Relaxed structures from a DFT study of W on Ge's site at the 30° Shockley partial in Ge (Fd-3m)

They can include metastable forms and reference structures, such as a clean host or a free molecule. Learned potentials proposed many of the starting structures, and made any amorphous part.

The defect in the perfect supercell (Ge575W, charge +2, net moment 2 μB), relaxed in r2SCAN:
576
Lattice="20.8635 -19.6703 0 20.8635 19.6703 0 0 0 16.0607" pbc="T T T"
Ge 20.864 -17.211 0
Ge 23.181 -16.394 0.001
Ge 16.227 -13.933 0
Ge 23.183 -13.932 -0.001
Ge 18.544 -13.116 0.001
Ge 25.499 -13.116 0.001
Ge 11.591 -10.654 -0.001
Ge 18.546 -10.655 -0.001
Ge 25.5 -10.654 -0.002
Ge 13.908 -9.837 0
Ge 20.862 -9.838 0
Ge 27.817 -9.838 0.001
Ge 13.909 -7.377 -0.001
Ge 20.863 -7.377 -0.001
Ge 27.805 -7.376 0.005
Ge 9.273 -6.557 0
Ge 16.226 -6.56 0
Ge 23.179 -6.559 0
Ge 30.12 -6.558 0.008
Ge 9.273 -4.097 -0.001
Ge 16.227 -4.099 -0.001
Ge 23.182 -4.097 -0.001
Ge 30.136 -4.096 0.001
Ge 37.092 -4.098 0
Ge 4.636 -3.28 0.001
Ge 11.59 -3.28 0
Ge 18.544 -3.282 0
Ge 25.499 -3.28 0
Ge 32.449 -3.262 0.008
Ge 4.637 -0.819 0
Ge 11.591 -0.82 -0.001
Ge 18.546 -0.822 -0.001
Ge 25.5 -0.819 -0.001
Ge 32.45 -0.805 0.006
Ge 39.41 -0.82 0.001
Ge 0 -0.003 0.001
Ge 6.954 -0.002 0
Ge 13.908 -0.003 0
Ge 20.862 -0.004 0
Ge 27.817 -0.001 0
Ge 34.772 0.001 0.002
Ge 6.955 2.459 -0.001
Ge 13.909 2.457 -0.001
Ge 20.864 2.458 -0.001
Ge 27.818 2.46 -0.001
Ge 34.772 2.46 0
Ge 9.273 3.276 0
Ge 16.227 3.274 0
Ge 23.181 3.276 0
Ge 30.135 3.28 0.001
Ge 37.09 3.277 0.002
Ge 9.274 5.736 -0.001
Ge 16.228 5.733 -0.001
Ge 23.182 5.737 -0.001
Ge 30.136 5.739 -0.001
Ge 11.591 6.555 0
Ge 18.544 6.553 0.001
Ge 25.499 6.555 0
Ge 32.454 6.556 0.001
Ge 11.591 9.013 -0.001
Ge 18.546 9.014 -0.001
Ge 25.501 9.017 0
Ge 13.914 9.819 0.009
Ge 20.863 9.832 0.001
Ge 27.818 9.835 0
Ge 13.924 12.283 0.022
Ge 20.866 12.293 0
Ge 27.819 12.296 -0.001
Ge 16.243 13.111 0.011
Ge 23.182 13.111 0.001
Ge 23.183 15.573 0
Ge 18.545 16.389 0.002
Ge 19.703 -16.395 2.009
Ge 19.705 -13.934 2.007
Ge 26.661 -13.932 2.007
Ge 15.067 -13.115 2.008
Ge 22.022 -13.117 2.008
Ge 15.068 -10.655 2.007
Ge 22.023 -10.655 2.007
Ge 28.979 -10.654 2.006
Ge 10.431 -9.836 2.008
Ge 17.385 -9.838 2.008
Ge 24.34 -9.838 2.008
Ge 10.432 -7.376 2.007
Ge 17.386 -7.377 2.007
Ge 24.336 -7.376 2.008
Ge 31.295 -7.376 2.007
Ge 12.749 -6.558 2.008
Ge 19.702 -6.56 2.007
Ge 26.651 -6.557 2.012
Ge 33.613 -6.558 2.023
Ge 5.797 -4.096 2.007
Ge 12.75 -4.098 2.007
Ge 19.704 -4.099 2.006
Ge 26.658 -4.096 2.008
Ge 33.611 -4.097 2.008
Ge 8.114 -3.279 2.008
Ge 15.067 -3.281 2.008
Ge 22.021 -3.282 2.007
Ge 28.976 -3.278 2.008
Ge 35.93 -3.281 2.008
Ge 1.16 -0.819 2.008
Ge 8.114 -0.819 2.007
Ge 15.068 -0.821 2.007
Ge 22.023 -0.82 2.007
Ge 28.976 -0.817 2.008
Ge 35.931 -0.821 2.008
Ge 3.477 -0.002 2.008
Ge 10.432 -0.001 2.008
Ge 17.385 -0.005 2.008
Ge 24.34 -0.002 2.007
Ge 31.291 0.007 2.014
Ge 38.248 -0.003 2.009
Ge 3.478 2.46 2.007
Ge 10.433 2.458 2.007
Ge 17.387 2.456 2.007
Ge 24.341 2.46 2.007
Ge 31.294 2.466 2.01
Ge 38.25 2.458 2.007
Ge 5.795 3.277 2.008
Ge 12.75 3.275 2.008
Ge 19.704 3.274 2.008
Ge 26.658 3.277 2.008
Ge 33.612 3.279 2.009
Ge 12.751 5.735 2.007
Ge 19.705 5.736 2.007
Ge 26.66 5.739 2.007
Ge 33.613 5.738 2.007
Ge 15.07 6.545 2.011
Ge 8.114 6.556 2.007
Ge 22.022 6.554 2.008
Ge 28.976 6.557 2.008
Ge 15.075 9.002 2.015
Ge 22.024 9.015 2.007
Ge 28.978 9.018 2.007
Ge 10.433 9.834 2.006
Ge 17.388 9.83 2.009
Ge 24.341 9.833 2.008
Ge 17.4 12.291 2.017
Ge 24.343 12.295 2.008
Ge 19.713 13.111 2.012
Ge 26.659 13.113 2.008
Ge 19.706 15.572 2.008
Ge 22.023 16.389 2.009
Ge 20.864 -17.212 4.015
Ge 23.181 -16.395 4.016
Ge 16.227 -13.934 4.015
Ge 23.183 -13.933 4.014
Ge 18.544 -13.117 4.016
Ge 25.5 -13.116 4.015
Ge 11.591 -10.654 4.014
Ge 18.545 -10.656 4.014
Ge 25.501 -10.654 4.014
Ge 13.908 -9.837 4.016
Ge 20.862 -9.839 4.015
Ge 27.818 -9.837 4.015
Ge 13.908 -7.377 4.014
Ge 20.861 -7.377 4.015
Ge 27.817 -7.375 4.014
Ge 9.273 -6.557 4.015
Ge 16.225 -6.56 4.015
Ge 23.177 -6.559 4.016
Ge 30.136 -6.558 4.014
Ge 9.273 -4.097 4.014
Ge 16.227 -4.099 4.014
Ge 23.181 -4.097 4.015
Ge 30.136 -4.097 4.014
Ge 37.09 -4.098 4.015
Ge 4.637 -3.28 4.016
Ge 11.591 -3.28 4.016
Ge 18.544 -3.283 4.015
Ge 25.498 -3.28 4.016
Ge 32.453 -3.279 4.015
Ge 4.638 -0.818 4.015
Ge 11.591 -0.82 4.014
Ge 18.546 -0.822 4.014
Ge 25.499 -0.818 4.015
Ge 32.453 -0.818 4.016
Ge 39.409 -0.82 4.015
Ge 6.955 -0.001 4.016
Ge 13.909 -0.003 4.016
Ge 20.862 -0.004 4.015
Ge 27.816 0 4.016
Ge 34.771 -0.002 4.016
Ge 6.956 2.46 4.014
Ge 13.91 2.457 4.015
Ge 20.864 2.458 4.014
Ge 27.818 2.461 4.015
Ge 34.772 2.459 4.015
Ge 9.273 3.277 4.015
Ge 16.228 3.271 4.017
Ge 23.181 3.276 4.015
Ge 30.134 3.282 4.017
Ge 37.089 3.276 4.016
Ge 9.274 5.738 4.014
Ge 16.23 5.731 4.017
Ge 23.183 5.737 4.014
Ge 30.136 5.741 4.015
Ge 11.591 6.555 4.015
Ge 18.546 6.552 4.016
Ge 25.499 6.555 4.015
Ge 32.453 6.557 4.016
Ge 11.591 9.015 4.013
Ge 18.548 9.013 4.016
Ge 25.501 9.017 4.014
Ge 13.909 9.831 4.016
Ge 20.865 9.831 4.016
Ge 27.818 9.835 4.015
Ge 13.912 12.292 4.025
Ge 20.87 12.293 4.019
Ge 27.82 12.296 4.014
Ge 16.229 13.111 4.018
Ge 23.185 13.111 4.017
Ge 23.184 15.573 4.016
Ge 18.544 16.389 4.016
Ge 20.862 19.667 4.016
Ge 19.703 -16.396 6.024
Ge 19.704 -13.934 6.022
Ge 26.66 -13.932 6.022
Ge 15.067 -13.116 6.024
Ge 22.021 -13.117 6.023
Ge 15.068 -10.655 6.022
Ge 22.023 -10.655 6.022
Ge 28.978 -10.654 6.021
Ge 10.431 -9.835 6.023
Ge 17.385 -9.839 6.023
Ge 24.34 -9.838 6.022
Ge 10.432 -7.375 6.022
Ge 17.384 -7.378 6.022
Ge 24.34 -7.376 6.021
Ge 31.294 -7.376 6.021
Ge 12.749 -6.559 6.023
Ge 19.701 -6.56 6.023
Ge 26.657 -6.558 6.022
Ge 33.61 -6.557 6.024
Ge 5.797 -4.096 6.022
Ge 12.75 -4.098 6.022
Ge 19.703 -4.099 6.022
Ge 26.659 -4.096 6.022
Ge 33.612 -4.097 6.022
Ge 8.114 -3.279 6.023
Ge 15.067 -3.282 6.023
Ge 22.02 -3.282 6.023
Ge 28.976 -3.279 6.023
Ge 35.931 -3.281 6.024
Ge 1.16 -0.819 6.023
Ge 8.115 -0.818 6.022
Ge 15.068 -0.822 6.022
Ge 22.022 -0.82 6.022
Ge 28.976 -0.818 6.022
Ge 35.931 -0.82 6.022
Ge 3.477 -0.002 6.024
Ge 10.432 -0.002 6.023
Ge 17.386 -0.007 6.023
Ge 24.339 -0.002 6.023
Ge 31.293 0.001 6.024
Ge 38.248 -0.004 6.024
Ge 3.478 2.46 6.022
Ge 10.433 2.459 6.022
Ge 17.389 2.453 6.022
Ge 24.341 2.46 6.022
Ge 31.294 2.461 6.022
Ge 38.249 2.457 6.022
Ge 5.795 3.277 6.023
Ge 12.75 3.276 6.023
Ge 19.704 3.273 6.023
Ge 26.657 3.278 6.023
Ge 33.612 3.277 6.024
Ge 12.75 5.736 6.022
Ge 19.706 5.735 6.023
Ge 26.659 5.739 6.022
Ge 33.613 5.737 6.022
Ge 8.114 6.555 6.023
Ge 15.068 6.552 6.023
Ge 22.023 6.553 6.023
Ge 28.976 6.558 6.023
Ge 15.07 9.013 6.021
Ge 22.025 9.015 6.023
Ge 28.977 9.019 6.022
Ge 10.433 9.833 6.023
Ge 17.387 9.831 6.023
Ge 24.342 9.833 6.023
Ge 17.389 12.292 6.024
Ge 24.346 12.295 6.023
Ge 19.706 13.111 6.024
Ge 26.661 13.113 6.023
Ge 19.705 15.572 6.023
Ge 22.022 16.389 6.024
Ge 20.864 -17.212 8.03
Ge 23.181 -16.395 8.031
Ge 16.227 -13.934 8.03
Ge 23.182 -13.933 8.029
Ge 18.544 -13.117 8.031
Ge 25.499 -13.116 8.03
Ge 11.591 -10.654 8.029
Ge 18.545 -10.656 8.03
Ge 25.501 -10.654 8.029
Ge 13.908 -9.837 8.031
Ge 20.862 -9.839 8.03
Ge 27.818 -9.837 8.03
Ge 13.909 -7.377 8.03
Ge 20.861 -7.377 8.029
Ge 27.817 -7.375 8.028
Ge 9.273 -6.557 8.031
Ge 16.226 -6.56 8.031
Ge 23.177 -6.56 8.028
Ge 30.135 -6.558 8.03
Ge 9.274 -4.097 8.03
Ge 16.227 -4.1 8.03
Ge 23.181 -4.098 8.029
Ge 30.136 -4.097 8.03
Ge 37.09 -4.098 8.031
Ge 4.636 -3.28 8.031
Ge 11.591 -3.28 8.031
Ge 18.544 -3.283 8.031
Ge 25.498 -3.28 8.029
Ge 32.453 -3.279 8.031
Ge 4.637 -0.818 8.03
Ge 11.591 -0.82 8.03
Ge 18.546 -0.822 8.03
Ge 25.499 -0.818 8.029
Ge 32.453 -0.818 8.029
Ge 39.409 -0.821 8.031
Ge 6.954 -0.002 8.031
Ge 13.909 -0.004 8.031
Ge 20.862 -0.004 8.031
Ge 27.816 0 8.03
Ge 34.771 -0.002 8.032
Ge 6.956 2.46 8.029
Ge 13.91 2.456 8.029
Ge 20.864 2.458 8.03
Ge 27.817 2.461 8.029
Ge 34.772 2.458 8.03
Ge 9.273 3.277 8.031
Ge 16.228 3.271 8.029
Ge 23.181 3.275 8.031
Ge 30.134 3.281 8.029
Ge 37.089 3.275 8.031
Ge 9.274 5.737 8.029
Ge 16.23 5.73 8.026
Ge 23.183 5.737 8.03
Ge 30.136 5.74 8.029
Ge 11.592 6.554 8.031
Ge 18.546 6.552 8.03
Ge 25.499 6.555 8.031
Ge 32.453 6.556 8.031
Ge 11.591 9.015 8.03
Ge 18.547 9.013 8.03
Ge 25.501 9.017 8.03
Ge 13.909 9.83 8.029
Ge 20.865 9.831 8.031
Ge 27.818 9.835 8.031
Ge 13.911 12.291 8.021
Ge 20.869 12.293 8.028
Ge 27.82 12.296 8.03
Ge 16.228 13.111 8.031
Ge 23.185 13.111 8.03
Ge 23.183 15.573 8.03
Ge 18.544 16.388 8.032
Ge 20.862 19.667 8.031
Ge 19.703 -16.396 10.039
Ge 19.704 -13.934 10.037
Ge 26.66 -13.932 10.036
Ge 15.067 -13.116 10.039
Ge 22.021 -13.117 10.038
Ge 15.068 -10.656 10.037
Ge 22.022 -10.655 10.037
Ge 28.979 -10.654 10.036
Ge 10.431 -9.836 10.039
Ge 17.385 -9.838 10.038
Ge 24.339 -9.838 10.037
Ge 10.432 -7.376 10.037
Ge 17.385 -7.378 10.037
Ge 24.335 -7.377 10.034
Ge 31.294 -7.376 10.036
Ge 12.749 -6.559 10.039
Ge 19.702 -6.561 10.038
Ge 26.65 -6.557 10.031
Ge 33.613 -6.558 10.024
Ge 5.796 -4.097 10.038
Ge 12.75 -4.099 10.037
Ge 19.704 -4.099 10.037
Ge 26.658 -4.096 10.036
Ge 33.612 -4.098 10.037
Ge 8.113 -3.28 10.039
Ge 15.067 -3.282 10.039
Ge 22.021 -3.282 10.038
Ge 28.975 -3.279 10.037
Ge 35.93 -3.282 10.04
Ge 1.16 -0.819 10.038
Ge 8.114 -0.819 10.037
Ge 15.068 -0.822 10.037
Ge 22.023 -0.82 10.037
Ge 28.976 -0.818 10.036
Ge 35.931 -0.821 10.038
Ge 3.476 -0.003 10.039
Ge 10.432 -0.002 10.038
Ge 17.385 -0.005 10.038
Ge 24.339 -0.002 10.038
Ge 31.291 0.005 10.033
Ge 38.248 -0.003 10.039
Ge 3.478 2.459 10.037
Ge 10.433 2.458 10.037
Ge 17.387 2.455 10.037
Ge 24.341 2.459 10.038
Ge 31.294 2.465 10.036
Ge 38.249 2.457 10.037
Ge 5.795 3.276 10.038
Ge 12.75 3.275 10.038
Ge 19.703 3.274 10.038
Ge 26.658 3.277 10.038
Ge 33.612 3.278 10.038
Ge 12.751 5.734 10.037
Ge 19.705 5.736 10.038
Ge 26.66 5.739 10.038
Ge 33.613 5.738 10.037
Ge 15.07 6.544 10.034
Ge 8.114 6.555 10.038
Ge 22.022 6.553 10.039
Ge 28.976 6.557 10.039
Ge 15.075 9.001 10.028
Ge 22.024 9.015 10.038
Ge 28.978 9.018 10.037
Ge 10.433 9.834 10.039
Ge 17.388 9.83 10.037
Ge 24.341 9.833 10.039
Ge 17.398 12.291 10.03
Ge 24.343 12.295 10.038
Ge 19.712 13.111 10.036
Ge 26.659 13.113 10.039
Ge 19.706 15.572 10.038
Ge 22.022 16.389 10.039
Ge 20.864 -17.212 12.045
Ge 23.181 -16.395 12.046
Ge 16.227 -13.934 12.045
Ge 23.182 -13.933 12.044
Ge 18.544 -13.117 12.046
Ge 25.499 -13.116 12.045
Ge 11.591 -10.654 12.045
Ge 18.545 -10.656 12.045
Ge 25.499 -10.655 12.044
Ge 13.908 -9.837 12.046
Ge 20.862 -9.839 12.046
Ge 27.816 -9.838 12.044
Ge 13.909 -7.377 12.045
Ge 20.863 -7.377 12.045
Ge 27.804 -7.377 12.038
Ge 9.273 -6.558 12.046
Ge 16.226 -6.56 12.046
Ge 23.179 -6.559 12.045
Ge 30.119 -6.558 12.036
Ge 9.273 -4.097 12.045
Ge 16.227 -4.1 12.045
Ge 23.182 -4.098 12.044
Ge 30.135 -4.096 12.043
Ge 37.092 -4.099 12.046
Ge 4.636 -3.28 12.046
Ge 11.59 -3.28 12.046
Ge 18.544 -3.282 12.046
Ge 25.498 -3.28 12.045
Ge 32.448 -3.264 12.038
Ge 4.637 -0.819 12.045
Ge 11.591 -0.82 12.045
Ge 18.545 -0.822 12.045
Ge 25.5 -0.819 12.045
Ge 32.45 -0.806 12.04
Ge 39.41 -0.82 12.045
Ge -0.001 -0.003 12.047
Ge 6.954 -0.002 12.046
Ge 13.909 -0.003 12.046
Ge 20.862 -0.004 12.046
Ge 27.817 -0.001 12.046
Ge 34.772 0.001 12.045
Ge 6.955 2.459 12.044
Ge 13.909 2.456 12.045
Ge 20.864 2.458 12.045
Ge 27.818 2.46 12.045
Ge 34.772 2.46 12.045
Ge 9.273 3.276 12.046
Ge 16.227 3.273 12.046
Ge 23.18 3.276 12.046
Ge 30.135 3.279 12.046
Ge 37.09 3.277 12.046
Ge 9.274 5.735 12.044
Ge 16.228 5.733 12.045
Ge 23.182 5.737 12.045
Ge 30.136 5.739 12.045
Ge 11.591 6.554 12.045
Ge 18.544 6.553 12.046
Ge 25.499 6.555 12.046
Ge 32.454 6.556 12.046
Ge 11.592 9.012 12.045
Ge 18.546 9.014 12.046
Ge 25.501 9.017 12.045
Ge 13.915 9.818 12.035
Ge 20.863 9.832 12.046
Ge 27.818 9.835 12.046
Ge 13.922 12.283 12.026
Ge 20.866 12.293 12.046
Ge 27.819 12.295 12.045
Ge 16.242 13.111 12.038
Ge 23.182 13.111 12.046
Ge 23.183 15.573 12.046
Ge 18.545 16.389 12.047
Ge 19.705 -16.393 14.054
Ge 19.706 -13.932 14.053
Ge 26.656 -13.937 14.052
Ge 15.067 -13.115 14.054
Ge 22.022 -13.116 14.053
Ge 15.068 -10.655 14.052
Ge 22.023 -10.655 14.052
Ge 28.968 -10.666 14.051
Ge 10.431 -9.836 14.054
Ge 17.385 -9.838 14.054
Ge 24.34 -9.837 14.053
Ge 10.432 -7.376 14.052
Ge 17.386 -7.378 14.052
Ge 24.339 -7.376 14.052
Ge 31.266 -7.386 14.052
Ge 12.749 -6.558 14.054
Ge 19.702 -6.56 14.053
Ge 26.656 -6.558 14.053
W 33.612 -6.56 14.055
Ge 5.797 -4.097 14.053
Ge 12.75 -4.099 14.052
Ge 19.704 -4.099 14.052
Ge 26.66 -4.096 14.052
Ge 33.612 -4.073 14.053
Ge 8.113 -3.279 14.054
Ge 15.067 -3.281 14.054
Ge 22.021 -3.282 14.053
Ge 28.977 -3.28 14.053
Ge 35.94 -3.266 14.054
Ge 1.159 -0.82 14.053
Ge 8.114 -0.819 14.052
Ge 15.068 -0.822 14.053
Ge 22.023 -0.82 14.052
Ge 28.977 -0.819 14.053
Ge 35.938 -0.808 14.053
Ge 3.476 -0.003 14.054
Ge 10.431 -0.001 14.054
Ge 17.385 -0.004 14.054
Ge 24.34 -0.002 14.053
Ge 31.293 0.002 14.054
Ge 38.255 0.003 14.055
Ge 3.477 2.458 14.053
Ge 10.433 2.458 14.052
Ge 17.387 2.456 14.052
Ge 24.341 2.459 14.053
Ge 31.295 2.461 14.053
Ge 38.252 2.463 14.053
Ge 5.793 3.274 14.053
Ge 12.75 3.276 14.053
Ge 19.703 3.275 14.054
Ge 26.658 3.277 14.054
Ge 33.612 3.278 14.054
Ge 12.751 5.735 14.052
Ge 19.705 5.736 14.053
Ge 26.66 5.739 14.053
Ge 33.613 5.738 14.053
Ge 8.11 6.547 14.053
Ge 15.068 6.553 14.053
Ge 22.021 6.554 14.054
Ge 28.976 6.557 14.054
Ge 15.068 9.011 14.052
Ge 22.023 9.016 14.053
Ge 28.978 9.017 14.052
Ge 10.421 9.82 14.053
Ge 17.384 9.832 14.054
Ge 24.34 9.833 14.054
Ge 17.388 12.293 14.053
Ge 24.343 12.295 14.053
Ge 19.704 13.11 14.055
Ge 26.659 13.113 14.054
Ge 19.704 15.571 14.054
Ge 22.021 16.388 14.054
